We ran DFT (r2SCAN) on La₃SbN₂ (C2/m) and found that its E_f is -1.27 eV per atom.

When Bi2CdO4 (I41/amd) is calculated with hybrid DFT (HSE06), the E_f is -1.11 eV per atom.

When ScBiS₃ (R3c) is calculated with hybrid DFT (HSE06), the E_f is -1.22 eV per atom.

When Ni₆Sr₃Si₂P₄ (Immm) is calculated with DFT (r2SCAN), the E_f is -0.79 eV per atom.

When FeCo3Ge (Cmcm) is calculated with DFT (r2SCAN), the E_f is -0.13 eV per atom.

We ran DFT (r2SCAN) on Cu6Fe2SnS8 (P-4m2) and found that its E_f is -0.45 eV per atom.

We ran DFT (r2SCAN) on BaH₂O (Pnma) and found that its E_f is -1.47 eV per atom.

We ran DFT (r2SCAN) on AuCuSiO₃ (Cm) (no spin) and found that its E_f is -1.43 eV per atom.

When tungsten tetrachloride (WCl₄) (C2/m) is calculated with rev-vdW-DF2, the E_f is -1.02 eV per atom. In the lab, WCl4 (C2/m) shows a formation enthalpy of -443.1 kJ/mol (298 K).

When monocalcium aluminate (CaAl₂O₄) (P2₁/m) is calculated with B3LYP, the E_f is -3.38 eV per atom. Experiment gives CaAl2O4 (orthorhombic) a formation enthalpy of -2326 kJ/mol.

When ZnCuBa₂ (P6₃/mmc) is calculated with rev-vdW-DF2, the E_f is -0.16 eV per atom.

We ran DFT (r2SCAN) on Sn₈CoLa₄ (Pmm2) and found that its E_f is -0.65 eV per atom.

When B1 calcium telluride is calculated with DFT (r2SCAN), the E_f is -1.93 eV per atom. In the lab, it shows a formation enthalpy of -263.6 kJ/mol (B1, 298.15 K).

We ran r2SCAN+rVV10 on PbRb₂O₂ (P1̄) and found that its E_f is -1.41 eV per atom.

We ran r2SCAN+U on V6O13 (Cm) and found that its E_f is -2.41 eV per atom. When V6O13 (C2/m) is measured, the formation enthalpy is -1062 kcal/mol (298 K).

When BaSeF (C2/m) is calculated with DFT (r2SCAN), the E_f is -2.91 eV per atom.